Within r2SCAN+rVV10 shifted to the HSE06 gap, Ge(BF4)2 in C2/m is found to have a long-wavelength refractive index of 1.54, an electronic contribution to the dielectric constant of 2.38, an index of refraction at 589 nm of 1.56, a Δn (long-wavelength limit) of 0.048, an optical birefringence at 589 nm of 0.048 and a V-number of 52. SrAg2SnBr6 in R-3 was studied in r2SCAN+rVV10 shifted to the HSE06 gap, where its long-wavelength refractive index equals 2.08, its electronic contribution to the dielectric constant equals 4.35, its index of refraction at 589 nm equals 2.18, its Δn (long-wavelength limit) equals 0.037, its optical birefringence at 589 nm equals 0.043 and its V-number equals 14. Within r2SCAN shifted to the HSE06 gap, PtSnO4 in Cmmm is found to have a long-wavelength refractive index of 2.32, an electronic contribution to the dielectric constant of 5.39, an index of refraction at 589 nm of 2.42, a Δn (long-wavelength limit) of 0.268, an optical birefringence at 589 nm of 0.293 and an E_onset (direct absorption, α = 1/μm) of 2.87 eV. Within r2SCAN shifted to the HSE06 gap, CaYO(BO3) in Pnma is found to have a long-wavelength refractive index of 1.74, an electronic contribution to the dielectric constant of 3.03, an index of refraction at 589 nm of 1.76, a Δn (long-wavelength limit) of 0.031, an optical birefringence at 589 nm of 0.032 and a V-number of 58. Within r2SCAN+rVV10 shifted to the HSE06 gap, CH6N8O5 in P21/m is found to have a long-wavelength refractive index of 1.75, an electronic contribution to the dielectric constant of 3.05, an index of refraction at 589 nm of 1.79, a Δn (long-wavelength limit) of 0.594, an optical birefringence at 589 nm of 0.653 and a V-number of 24. Within r2SCAN+rVV10 shifted to the HSE06 gap, K3Pm2TbSe6 in C2/m is found to have a long-wavelength refractive index of 2.29, an electronic contribution to the dielectric constant of 5.25, an index of refraction at 589 nm of 2.45, a Δn (long-wavelength limit) of 0.135, an optical birefringence at 589 nm of 0.189 and a V-number of 10. YGeS3 in P2_1/c was studied in r2SCAN shifted to the HSE06 gap, where its long-wavelength refractive index equals 2.55, its electronic contribution to the dielectric constant equals 6.49, its index of refraction at 589 nm equals 2.71, its Δn (long-wavelength limit) equals 0.028, its optical birefringence at 589 nm equals 0.026 and its V-number equals 12. Within r2SCAN shifted to the HSE06 gap, K2W2O7 in P2_1/c is found to have a long-wavelength refractive index of 2.00, an electronic contribution to the dielectric constant of 4.01, an index of refraction at 589 nm of 2.06, a Δn (long-wavelength limit) of 0.095, an optical birefringence at 589 nm of 0.113 and a V-number of 24. Within r2SCAN shifted to the HSE06 gap, Ag2Mo2O7 in P-1 is found to have a long-wavelength refractive index of 2.36, an electronic contribution to the dielectric constant of 5.59, an index of refraction at 589 nm of 2.50, a Δn (long-wavelength limit) of 0.096, an optical birefringence at 589 nm of 0.133 and a V-number of 12. C2H6BiN9OS in P-1 was studied in r2SCAN shifted to the HSE06 gap + SOC, where its long-wavelength refractive index equals 2.05, its electronic contribution to the dielectric constant equals 4.18, its index of refraction at 589 nm equals 2.16, its Δn (long-wavelength limit) equals 0.572, its optical birefringence at 589 nm equals 0.655 and its V-number equals 11. Nd3CoGaS7 in P6_3 was studied in r2SCAN shifted to the HSE06 gap, where its long-wavelength refractive index equals 2.51, its electronic contribution to the dielectric constant equals 6.29, its index of refraction at 589 nm equals 2.74, its Δn (long-wavelength limit) equals 0.077, its optical birefringence at 589 nm equals 0.329 and its E_onset (direct absorption, α = 1/μm) equals 2.22 eV. LuScN2 in R-3m was studied in r2SCAN shifted to the HSE06 gap, where its long-wavelength refractive index equals 3.01, its electronic contribution to the dielectric constant equals 9.04, its index of refraction at 589 nm equals 3.48, its Δn (long-wavelength limit) equals 0.013, its optical birefringence at 589 nm equals 0.017 and its E_onset (direct absorption, α = 1/μm) equals 1.73 eV. Th(HSO4)2(SO4) in P-1 was studied in r2SCAN shifted to the HSE06 gap, where its long-wavelength refractive index equals 1.62, its electronic contribution to the dielectric constant equals 2.62, its index of refraction at 589 nm equals 1.63, its Δn (long-wavelength limit) equals 0.033, its optical birefringence at 589 nm equals 0.035 and its V-number equals 71. Cu6OF11 in P1 was studied in r2SCAN shifted to the HSE06 gap, where its long-wavelength refractive index equals 2.07, its electronic contribution to the dielectric constant equals 4.27, its index of refraction at 589 nm equals 1.92, its Δn (long-wavelength limit) equals 0.388, its optical birefringence at 589 nm equals 0.762 and its E_onset (direct absorption, α = 1/μm) equals 1.75 eV. Within r2SCAN shifted to the HSE06 gap, RbKAu2F8 in I-4 is found to have a long-wavelength refractive index of 1.60, an electronic contribution to the dielectric constant of 2.56, an index of refraction at 589 nm of 1.62, a Δn (long-wavelength limit) of 0.199, an optical birefringence at 589 nm of 0.215 and a V-number of 44. Na2PaPo3 in C2/m was studied in r2SCAN+rVV10 shifted to the HSE06 gap, where its long-wavelength refractive index equals 2.59, its electronic contribution to the dielectric constant equals 6.70, its index of refraction at 589 nm equals 2.84, its Δn (long-wavelength limit) equals 0.129, its optical birefringence at 589 nm equals 0.202 and its E_onset (direct absorption, α = 1/μm) equals 2.48 eV. Sr2InTaO6 in C2/m was studied in r2SCAN shifted to the HSE06 gap, where its long-wavelength refractive index equals 1.97, its electronic contribution to the dielectric constant equals 3.88, its index of refraction at 589 nm equals 2.00, its Δn (long-wavelength limit) equals 0.019, its optical birefringence at 589 nm equals 0.020 and its V-number equals 39. Tl2ThI4Br2 in C2/m was studied in r2SCAN+rVV10 shifted to the HSE06 gap, where its long-wavelength refractive index equals 2.15, its electronic contribution to the dielectric constant equals 4.63, its index of refraction at 589 nm equals 2.25, its Δn (long-wavelength limit) equals 0.068, its optical birefringence at 589 nm equals 0.084 and its V-number equals 15. Within r2SCAN+U shifted to the HSE06 gap, CsEuMnO3 in Cmcm is found to have a long-wavelength refractive index of 2.14, an electronic contribution to the dielectric constant of 4.59, a Δn (long-wavelength limit) of 0.600, an optical birefringence at 589 nm of 1.453, an E_onset (direct absorption, α = 1/μm) of 1.66 eV and a calculated blueshift of the absorption onset from the bandgap of 0.01 eV. Tl3NbS4 in I-43m was studied in r2SCAN shifted to the HSE06 gap + SOC, where its long-wavelength refractive index equals 2.68, its electronic contribution to the dielectric constant equals 7.20, its index of refraction at 589 nm equals 2.94, its V-number equals 7.6, its E_onset (direct absorption, α = 1/μm) equals 2.99 eV and its calculated blueshift of the absorption onset from the bandgap equals 0.28 eV. Within r2SCAN+rVV10 shifted to the HSE06 gap, Ca6Sb3As in P21/c is found to have a long-wavelength refractive index of 2.85, an electronic contribution to the dielectric constant of 8.15, an index of refraction at 589 nm of 3.97, a Δn (long-wavelength limit) of 0.063, an optical birefringence at 589 nm of 0.356 and an E_onset (direct absorption, α = 1/μm) of 1.89 eV. Within r2SCAN shifted to the HSE06 gap, TlAgPuS3 in Cmcm is found to have a long-wavelength refractive index of 2.99, an electronic contribution to the dielectric constant of 8.95, an index of refraction at 589 nm of 2.47, a Δn (long-wavelength limit) of 0.394, an optical birefringence at 589 nm of 0.491 and an E_onset (direct absorption, α = 1/μm) of 1.26 eV. Li2UO4 in Pnma was studied in r2SCAN shifted to the HSE06 gap + SOC, where its long-wavelength refractive index equals 2.00, its electronic contribution to the dielectric constant equals 4.02, its index of refraction at 589 nm equals 2.06, its Δn (long-wavelength limit) equals 0.016, its optical birefringence at 589 nm equals 0.004 and its V-number equals 24. Within r2SCAN shifted to the HSE06 gap, Gd5As2O10I in C2/m is found to have a long-wavelength refractive index of 2.10, an electronic contribution to the dielectric constant of 4.42, an index of refraction at 589 nm of 2.16, a Δn (long-wavelength limit) of 0.073, an optical birefringence at 589 nm of 0.080 and a V-number of 28. Within r2SCAN+rVV10 shifted to the HSE06 gap, ScPSe2S2 in P-1 is found to have a long-wavelength refractive index of 2.52, an electronic contribution to the dielectric constant of 6.33, an index of refraction at 589 nm of 2.72, a Δn (long-wavelength limit) of 0.276, an optical birefringence at 589 nm of 0.354 and an E_onset (direct absorption, α = 1/μm) of 2.43 eV. Within r2SCAN+rVV10 shifted to the HSE06 gap, Ca2ZnBi2 in P2_1/c is found to have a long-wavelength refractive index of 3.77, an electronic contribution to the dielectric constant of 14.2, an index of refraction at 589 nm of 4.69, a Δn (long-wavelength limit) of 0.103, an optical birefringence at 589 nm of 0.364 and an E_onset (direct absorption, α = 1/μm) of 0.95 eV. K2TcBr2Cl4 in C2/m was studied in r2SCAN+rVV10 shifted to the HSE06 gap, where its long-wavelength refractive index equals 1.95, its electronic contribution to the dielectric constant equals 3.79, its index of refraction at 589 nm equals 2.04, its Δn (long-wavelength limit) equals 0.098, its optical birefringence at 589 nm equals 0.133 and its V-number equals 12. Within r2SCAN+rVV10 shifted to the HSE06 gap, RbKCaCl4 in I4mm is found to have a long-wavelength refractive index of 1.58, an electronic contribution to the dielectric constant of 2.49, an index of refraction at 589 nm of 1.60, a Δn (long-wavelength limit) of 0.005, an optical birefringence at 589 nm of 0.005 and a V-number of 46. Within r2SCAN+rVV10 shifted to the HSE06 gap, K3Dy3PaS8 in R-3m is found to have a long-wavelength refractive index of 2.11, an electronic contribution to the dielectric constant of 4.44, an index of refraction at 589 nm of 2.23, a Δn (long-wavelength limit) of 0.145, an optical birefringence at 589 nm of 0.246 and an E_onset (direct absorption, α = 1/μm) of 2.01 eV. Within r2SCAN+rVV10 shifted to the HSE06 gap, C12H10Cl2NNaO5 in P-1 is found to have a long-wavelength refractive index of 1.83, an electronic contribution to the dielectric constant of 3.36, an index of refraction at 589 nm of 1.93, a Δn (long-wavelength limit) of 0.546, an optical birefringence at 589 nm of 0.703 and an E_onset (direct absorption, α = 1/μm) of 3.09 eV. Within r2SCAN+U shifted to the HSE06 gap, Rb3WF6 in P4/mnc is found to have a long-wavelength refractive index of 1.50, an electronic contribution to the dielectric constant of 2.26, an index of refraction at 589 nm of 1.51, a Δn (long-wavelength limit) of 0.005, an optical birefringence at 589 nm of 0.005 and an E_onset (direct absorption, α = 1/μm) of 5.96 eV. Rb3Hg2Cl7 in I4/mmm was studied in r2SCAN+rVV10 shifted to the HSE06 gap, where its long-wavelength refractive index equals 1.84, its electronic contribution to the dielectric constant equals 3.37, its index of refraction at 589 nm equals 1.91, its Δn (long-wavelength limit) equals 0.004, its optical birefringence at 589 nm equals 0.011 and its E_onset (direct absorption, α = 1/μm) equals 3.01 eV.